Computed values

CsCuF₃ (No. 127); DFT-LDA; magnetic moment 0.0 μB/atom
MnRuCoGa (No. 216), (110) surface plane, 4.1 Å film; HSE06 hybrid DFT; magnetic moment 1.9 μB/atom
Co₃Al₂B₂ (No. 65), (100) surface plane, 7.3 Å film; r2SCAN meta-GGA; magnetic moment 0.4 μB/atom
Gd2AgZn (P4/mmm), (110) surface, 7.6 Å film; DFT (PBEsol); magnetic moment 3.7 μB/atom
MgMnTe₂ (No. 115); CAM-B3LYP (remark: not the ground state); magnetic moment 1.2 μB/atom
InSnCrF₆ (No. 143); vdW-DF; magnetic moment 0.3 μB/atom
ZrTiAg, (100)-oriented film, about 9 Å thick, with Cu for the outermost Ag; DFT-LDA; magnetic moment 0.1 μB/atom
KOsOCl4 (P-1); OFR2; magnetic moment 0.1 μB/atom
GdZnPO (No. 166), (112̄0) surface plane, 3.9 Å film; r2SCAN meta-GGA; magnetic moment 1.8 μB/atom
Pt₂Ni (No. 141), (001) surface plane, 5.7 Å film; DFT (PBEsol); magnetic moment 0.6 μB/atom
Fe₄Ge, (110)-oriented film, about 9 Å thick, with Mo for the outermost Fe; DFT (PBEsol); magnetic moment 1.0 μB/atom
Fe2CoPt (I-4m2), (100) surface, 7.2 Å film; HISS (remark: doubtful: the cells may be in different spin or electronic states, so their differences needn't come from the stated change); magnetic moment 2.2 μB/atom
Mn₃Ni₂ (No. 123); AM05; magnetic moment 2.4 μB/atom
CrIrGa2 (Fm-3m), (110) surface, 8.5 Å film; DFT (PBEsol); magnetic moment 0.8 μB/atom
MoFe₂Pt₃ (No. 123), (110) surface plane, 3.8 Å film; PBEsol+SOC; magnetic moment 1.2 μB/atom
CoCu₂ (No. 187); r2SCAN+rVV10; magnetic moment 0.6 μB/atom